TaNbMoWSe8 (Pm); PET-MAD-S 1.6 (machine-learned potential) (remark: doubtful: it includes the strain energy of another functional's geometry); mixing enthalpy with respect to Pm Nb2MoWSe8 and Pm Ta2MoWSe8 0.544 meV/atom
K2IrCl2Br4 (110) (C2/m), 11.5 Å thick; MGGAC; maximum site-projected spin moment 0.709 μ_B
Ti3In (111) (Pm-3m), 11.9 Å thick; PBEsol+SOC; near-Fermi-level density of states (DOS, window half-width ≈ 0.2 eV) 1.588 states/eV per atom
YAu4 (C2/m), (001) surface, 9.4 Å film; r2SCAN+SOC; near-Fermi-level density of states (DOS, window half-width ≈ 0.2 eV) 0.344 states/eV per atom
InSn (001) (Pmmn), 20.1 Å thick; r2SCAN+SOC (remark: doubtful); vacuum work function 4.13 eV
LiCu2TaSe4 (P-42m); DFT (LDA) (remark: doubtful); hole effective mass mh* harmonically averaged over directions 0.642 m_e
TeSe (001) (P212121), 5.6 Å thick; hybrid DFT (HSE06) (remark: doubtful: this k-mesh is coarse for a metal); EA 3.37 eV
Mn3Sn, (10-10) slab, ~9 Å thick; PBEsol+DMFT; theoretical band gap 0.00 eV